Simulation summary

formula; theory; remark; result
film of cubic Ni3Ge(111) on cubic Al(111); r²SCAN+rVV10; -; "interface separation energy 3.22 J m⁻²; closest atomic contact across the interface 2.35 Å; contact potential difference V_CPD 1.00 eV"
film of cubic HfRu(100) on tetragonal NdOCl(001); r²SCAN+rVV10; this method failed a lab check: work of separation; interface separation energy 0.920 J m⁻²
P42/nmc ZrO2(100) on P42/m PdS(101); r²SCAN+rVV10; -; "interface separation energy 1.18 J m⁻²; closest atomic contact across the interface 2.05 Å; potential step due to the interface dipole -0.979 eV"
film of cubic Au(111) on orthorhombic TiGe2(010); r²SCAN+rVV10; -; "interface separation energy 2.31 J m⁻²; closest atomic contact across the interface 2.50 Å; contact potential difference V_CPD 0.596 eV"
Cr(110)/Ca-terminated CaTiO3(010) (orthorhombic perovskite type); r²SCAN+rVV10; this method failed a lab check: a work of adhesion's change between two substrates; "work of interfacial separation per unit area 1.34 J m⁻²; adhesion energy Wad (capped at twice the metal's surface energy) 1.34 J m⁻²; contact angle 125 degrees"
film of cubic HoTe(100) on cubic ZrO2(111); r²SCAN+rVV10; this method failed a lab check: work of separation; interface separation energy 0.746 J m⁻²
film of cubic SrTiO3(100) on cubic NaCl(100); r²SCAN+rVV10; -; "interface separation energy 1.10 J m⁻²; closest atomic contact across the interface 2.52 Å; potential step due to the interface dipole -0.277 eV"
Cmcm ZrSi(010) on I41/amd NbBO4(110); r²SCAN+rVV10; this method failed a lab check: work of separation; interface separation energy 1.36 J m⁻²
film of hexagonal VP(10-10) on W(100) (Im-3m); r²SCAN+rVV10; -; "interface separation energy 4.30 J m⁻²; closest atomic contact across the interface 2.37 Å; contact potential difference V_CPD 0.629 eV"
film of tetragonal Ba2ZrO4(001) on cubic InP(100); r²SCAN+rVV10; -; "interface separation energy 1.02 J m⁻²; closest atomic contact across the interface 2.15 Å; potential step due to the interface dipole -2.27 eV"
film of tetragonal AlGaAs2(100) [zincblende (110)] on hexagonal LaSeF(10-12), coincidence cell 2; r²SCAN+rVV10; -; "interface separation energy 0.753 J m⁻²; closest atomic contact across the interface 1.74 Å; potential step due to the interface dipole 1.52 eV"
film of cubic MgAu(111) on tetragonal BaTe3(101); r²SCAN+rVV10; this method failed a lab check: work of separation; interface separation energy 1.27 J m⁻²
Ba(110) on Sr-ended SrZrO3(101) (orthorhombic perovskite structure); r²SCAN+rVV10; this method failed a lab check: a work of adhesion's change between two substrates; "work of interfacial separation per unit area 0.900 J m⁻²; adhesion energy Wad (capped at twice the metal's surface energy) 0.798 J m⁻²; contact angle 0 degrees"
TiAl(101)/N-terminated Ti3AlN(001) (antiperovskite type); r²SCAN+rVV10; -; "work of interfacial separation per unit area 3.04 J m⁻²; adhesion energy Wad (capped at twice the metal's surface energy) 3.04 J m⁻²; contact angle 60.9 degrees; interfacial distance 2.04 Å"
film of cubic NiAl(110) on trigonal Si3N4(10-10); r²SCAN+rVV10; this method failed a lab check: work of separation; interface separation energy 2.39 J m⁻²
film of hexagonal ScB2(0001) on cubic InP(111)B; r²SCAN+rVV10; this method failed a lab check: work of separation; interface separation energy 3.23 J m⁻²